DFT results

Formula & Space group & System & experiment & Functional & Remark & Result \\
\hline
trigonal ordered GaTe₀.₅Se₀.₅ & P3m1 & - & - & PBE+D3 & - & hole effective mass mh* harmonically averaged over directions 0.114 mₑ \\
MgLiSn & F-43m & (110) surface, 6.7 Å film & - & DFT-LDA & - & computed VBM–CBM gap 0.0 eV \\
YIn2GaO6 & R3 & - & - & r²SCAN & - & computed largest spacing between adjacent energy levels near the Fermi level 2.572 eV; computed HOMO-LUMO gap 2.572 eV \\
HfSrSe₆ & - & two-dimensional structure & - & r²SCAN & doubtful & work function 5.0 eV \\
monoclinic Ga2S3 & Cc & (010) surface, 12.6 Å film & - & PBE0@PBE & - & conduction band minimum below the vacuum level 3.7 eV \\
tetragonal NbOCl₃ & P-42₁m & N incorporated on the O sublattice, 12.5% N doping & - & r²SCAN+D3(BJ) & - & lattice parameter a 10.87 Å; lattice parameter c 3.874 Å; d_avg (doped site to nearest atom) 1.914 Å; ΔV_atom/V_atom -0.045 % \\
Zr2Ti2CrN5 & Immm & (010) surface, 4.4 Å film & - & r²SCAN & - & mean density of states in a window of roughly ±0.2 eV centred on EF 0.514 states/eV per atom; spin polarisation of the electronic states near the Fermi level 5.77 %; highest spin moment of any atom 3.029 Bohr magnetons \\
orthorhombic ordered TaW₀.₅Mo₀.₅Al₆ & Pmmm & - & - & GGA-PBEsol & - & lattice parameter a 3.815 Å; b 7.625 Å; lattice parameter c 8.377 Å \\
rhombohedral TaVC₂ & R-3m & - & - & GGA-PBEsol & - & lattice parameter a 3.049 Å; lattice parameter c 14.74 Å \\
monoclinic HfSiO₄ & P2₁ & - & - & GGA-PBEsol & - & lattice parameter a 7.924 Å; b 7.953 Å; lattice parameter c 7.926 Å; lattice parameter β (conventional cell) 90.42 ° \\
hexagonal SnMn₃ & P6₃/mmc & - & a = 5.66, c = 4.53 Å (hexagonal DO19) & GGA-PBE & - & lattice parameter a 5.446 Å; lattice parameter c 4.316 Å; D_calc 8.494 g/cm^3; average nearest-neighbor distance 2.533 Å; closest atom–atom distance 2.469 Å \\
hexagonal MoTaSe₂Te₂ & P-6m2 & neutral Mo on the Ta site, 24-atom cell, μi = μi(pure element) & - & rev-vdW-DF2 & - & E_f -0.2 eV \\
tetragonal Sn₃ZrO₈ & I-42m & - & - & rigid-ion Morse (force field) & - & maximum zone-centre vibrational frequency of the computational cell 845.5 cm-1 \\
CrGeTe2 & Pnnm & (001) surface, 8.1 Å film & - & GGA-PBE & - & mean density of states in a window of roughly ±0.2 eV centred on EF 0.272 states/eV per atom; spin polarisation of the electronic states near the Fermi level 98.87 %; highest spin moment of any atom 3.591 Bohr magnetons \\
monoclinic ordered Sn₀.₅Si₂Ge₀.₅C₂ & Cm & - & - & r²SCAN & - & computed VBM–CBM gap 0.0 eV \\
monoclinic ordered SnS₀.₇₅Se₀.₂₅ & Pm & - & - & rev-vdW-DF2 & - & mean layer spacing 11.42 Å \\